Simulation summary

formula  system  method  remark  result
amorphous indium gallium zinc oxide (In:Ga:Zn = 3:2:1 in atomic ratio) with interstitial oxygen  site geometry at q = 0: peroxide, O(1)–In 2.12, 2.18 Å, O(2)–In 2.19, 2.25 Å, EF = EC, ½O₂ reference  HSE06  a learned potential made the glass; not checked against measurements, and a related check on crystals missed; a single hole may be bound too weakly; one site in one model; includes a lasting rearrangement of the glass  formation energy (charge -1) 0.41 eV
CHCC adsorbed on Co/Si-terminated CoSi(100)  -  optB88-vdW//rev-vdW-DF2  the same calculation in rev-vdW-DF2 missed its lab check  formation energy (against CH4(g) and H2(g)) 4.75 eV
CH₂CHC on tetragonal MoSi₂(112) with Si termination  -  r²SCAN+rVV10//rev-vdW-DF2  the same calculation in rev-vdW-DF2 missed its lab check  formation energy (against CH4(g) and H2(g)) 2.83 eV
interstitial hydrogen close to the interface between Al₂O₃ and Al₀.₂₅Ga₀.₇₅N(0001)  1.2 Å into the amorphous Al2O3 from interface 1, the Ga face, (0001), of Al0.25Ga0.75N against Al2O3, bonded to 1 O at charge +1, bonded to 1 Al at charge -1, Fermi level at the VBM of Al0.25Ga0.75N, against H2 molecules  HISS  one site in one model; its depth differs with its charge; not checked against measurements  formation energy (charge -1) 4.88 eV
AlH(N(CH₃)₃) on Ru(0001)  -  r²SCAN+rVV10//rev-vdW-DF2  the same calculation in rev-vdW-DF2 missed its lab check  formation energy (against Al(s), CH4(g), NH3(g) and H2(g)) -0.39 eV
CH₂OH* on Mo(111)  -  r²SCAN+rVV10//rev-vdW-DF2  the same calculation in rev-vdW-DF2 missed its lab check  formation energy (against CH4(g), H2O(g) and H2(g)) 0.46 eV
RuH2(PF3) adsorbed on Al-terminated RuAl(100) precovered with 7.4 Al per nm²  1.07 nm² cell  RPBE//rev-vdW-DF2  the same calculation in rev-vdW-DF2 missed its lab check on clean surfaces  formation energy (against Ru(s), HF(g), PH3(g) and H2(g)) -3.44 eV; change in adsorption energy from the clean surface (positive if weaker) -0.61 eV
interstitial F in amorphous In-Zn oxide (In:Zn = 1:5)  at a site where it rests at charge -1 as a fluoride ion, with F bonded to Zn at 1.99 Å, Zn at 2.01 Å, Zn at 2.17 Å, Fermi level at the conduction band minimum, against ½F2  HISS  a learned potential made the glass; not checked against measurements; one site in one model; includes a lasting rearrangement of the glass  formation energy (charge -1) -4.28 eV
Co(cyclo[CCHCHCHCH]) adsorbed on Si-terminated CoSi2(111) precovered with 2.0 Co(Cp) per nm²  1.49 nm² cell  rev-vdW-DF2  this method missed its lab check on clean surfaces  formation energy (against Co(s), CH4(g) and H2(g)) 5.19 eV
CF* on Co(0001)  -  RPBE//rev-vdW-DF2  the same calculation in rev-vdW-DF2 missed its lab check  formation energy (against CH4(g), HF(g) and H2(g)) 2.13 eV
near-interfacial O_i defect in an a-Al₂O₃/a-InGaZn₄O₇ stack  2.5 Å into the amorphous InGaZn4O7 from interface 2, bonded to 3 In at charge 0, bonded to 3 In at charge -2, Fermi level at the VBM of amorphous InGaZn4O7, against O2 molecules  HSE06  one site in one model; not checked against measurements  formation energy (charge -1) 3.09 eV
SiHI₂ adsorbed on the Si-terminated TiSi(210) surface (b < c < a)  -  optB88-vdW//rev-vdW-DF2  the same calculation in rev-vdW-DF2 missed its lab check; a bond is so stretched that an adsorbate may be little more than its pieces; some starts fell apart, so it may be short-lived  formation energy (against HI(g), SiH4(g) and H2(g)) -3.41 eV
Ni(CH₂CHCH₂)(ads) on (Al,Ni)-terminated NiAl(110) with Al(CH₃)(ads) already present at 6.4 nm⁻²  cell cross-section 0.94 nm^2  rev-vdW-DF2  this method missed its lab check on clean surfaces; the layer rearranges into a higher form than its reference, and a lower one may exist  formation energy (against Ni(s), CH4(g) and H2(g)) 3.27 eV; change in adsorption energy from the clean surface (positive if weaker) 0.27 eV
interstitial H near the interface of monoclinic HfO2(001) on amorphous SiO2  0.9 Å into the amorphous SiO2 from interface 1, bonded to 1 O at charge +1, bonded to 1 Si at charge -1, Fermi level at the VBM of monoclinic HfO2, against H2 molecules  HSE06  one site in one model; the H stays a proton, with its electrons on the stack's own atoms; not checked against measurements  formation energy (charge 0) 2.23 eV
silicon vacancy (V_Si) near the interface of SiO₂ with (001)-oriented Si₀.₇₅Ge₀.₂₅ coherently strained to silicon  2.0 Å into the Si0.75Ge0.25 from interface 2, at a site bonded to 4 Si, Fermi level at the VBM of Si0.75Ge0.25, against Si  HSE06  one site in one model; a nearby site is lower; a lower state of another sort isn't counted; includes a wider rearrangement of the stack; the carrier is trapped on other atoms nearby; not converged with the cell's size; not checked against measurements  formation energy (charge +1) 3.56 eV
adsorbed CH₃N(CH₂)CHCN(CH₂)CH₃ on the Ni-terminated (100) surface of δ-Ni₂Si (axis convention b < a < c)  -  RPBE//rev-vdW-DF2  the same calculation in rev-vdW-DF2 missed its lab check  formation energy (against CH4(g), NH3(g) and H2(g)) 9.25 eV
+2 charged peroxide defect (self-trapped holes) in amorphous InGaZnO₄  on atoms up to a few Å from a valence-band-edge O atom initially bound to Zn at 1.91 Å and to In at 2.04 and 2.10 Å, Fermi energy at the conduction band edge, with respect to the perfect film  HISS  a learned potential made the glass; not checked against measurements, and a related check on crystals missed; one site in one model  formation energy (charge +2) 4.08 eV
N occupying the oxygen site in amorphous 3:1:1 In-Ga-Zn oxide  fourfold O site in the pristine host with Ga at 1.87 Å and In at 2.18, 2.25 and 2.30 Å, EF = EC, ½N₂ and ½O₂ as references  HISS  a learned potential made the glass; not checked against measurements, and a related check on crystals missed; one site in one model  formation energy (charge +1) 6.54 eV; formation energy (charge -1) 3.75 eV
SiH3 adsorbed on Si-terminated NiSi2(111)  -  r²SCAN+rVV10//rev-vdW-DF2  the same calculation in rev-vdW-DF2 missed its lab check  formation energy (against SiH4(g) and H2(g)) -0.75 eV
cyclo[CH₂CH₂CH₂CH₂CH] adsorbate on the Al-terminated (110) surface of Al₃Ta  -  r²SCAN+rVV10//rev-vdW-DF2  the same calculation in rev-vdW-DF2 missed its lab check  formation energy (against CH4(g) and H2(g)) 4.13 eV
N_O in amorphous In-Zn oxide (In:Zn = 1:1)  substituting for O that had Zn neighbors at 1.97, 1.98 and 2.02 Å and one In at 2.21 Å, Fermi energy at the conduction band edge, with respect to ½N₂ and ½O₂  DD-PBE0  a learned potential made the glass; not checked against measurements, and a related check on crystals missed; a single hole may be bound too weakly; one site in one model  formation energy (charge 0) 4.81 eV
SiHN(C(CH3)(NCH3))(CH3) adsorbed on Rh(111)  -  RPBE//rev-vdW-DF2  the same calculation in rev-vdW-DF2 missed its lab check; some starts fell apart, so it may be short-lived  formation energy (against CH4(g), NH3(g), SiH4(g) and H2(g)) 3.99 eV
F_O in amorphous In-Ga oxide (In:Ga = 1:5)  O site, d(O–Ga) = 1.83, 1.85 Å and d(O–In) = 2.13 Å in the pristine structure, EF = E_CBM, chemical potentials from ½F₂ and ½O₂  DD-PBE0  a learned potential made the glass; not checked against measurements; one site in one model  formation energy (charge +1) 0.84 eV
CH2CH2OH adsorbed on Ni(111)  -  RPBE//rev-vdW-DF2  the same calculation in rev-vdW-DF2 missed its lab check  formation energy (against CH4(g), H2O(g) and H2(g)) 2.86 eV
Hf(N(CH3)2) adsorbed on Si-terminated HfSi(210) (axes b < c < a)  -  optB88-vdW//rev-vdW-DF2  the same calculation in rev-vdW-DF2 missed its lab check  formation energy (against Hf(s), CH4(g), NH3(g) and H2(g)) 1.35 eV
adsorbed N atom on the Si-terminated IrSi(011) surface (axes b < a < c)  -  optB88-vdW//rev-vdW-DF2  the same calculation in rev-vdW-DF2 missed its lab check  formation energy (against NH3(g) and H2(g)) 1.48 eV
H₂ molecule at an interstitial site in amorphous InGaZnO with an In:Ga:Zn ratio of 1:1:2  average over void-adjacent sites, EF = EC, referenced to gas-phase H₂  HSE06 (relaxed in HSE06)  a learned potential made the glass; not checked against measurements  formation energy (charge 0, where H2 stays whole) 0.21 eV
C2H5 adsorbed on Al/Sc-terminated Al3Sc(111) precovered with 13.8 Al per nm²  1.16 nm² cell  optB88-vdW//rev-vdW-DF2  the same calculation in rev-vdW-DF2 missed its lab check on clean surfaces  formation energy (against CH4(g) and H2(g)) 1.01 eV; change in adsorption energy from the clean surface (positive if weaker) 0.08 eV
BO adsorbed on Si-terminated C54-TiSi2(111)  -  rev-vdW-DF2  this method missed its lab check  formation energy (against BH3(g), H2O(g) and H2(g)) -1.48 eV
CHCHCHCHCC* on Cu(111)  -  optB88-vdW//rev-vdW-DF2  the same calculation in rev-vdW-DF2 missed its lab check  formation energy (against CH4(g) and H2(g)) 9.02 eV
N_O in amorphous In-Zn oxide (In:Zn = 2:1)  on a threefold O site with In neighbors at 2.04, 2.05 and 2.11 Å in the pristine host, Fermi energy at the conduction band edge, with respect to ½N₂ and ½O₂  HSE06 (relaxed in HSE06)  a learned potential made the glass; not checked against measurements, and a related check on crystals missed; one site in one model; includes a lasting rearrangement of the glass  formation energy (charge +1) 5.46 eV
amorphous indium gallium zinc oxide (In:Ga:Zn = 1:2:1 in atomic ratio) with interstitial oxygen  mean across sites, EF at CBM, reservoir ½O₂  HSE06  a learned potential made the glass; not checked against measurements, and a related check on crystals missed  formation energy (charge 0) 0.95 eV; formation energy (charge -2) -1.33 eV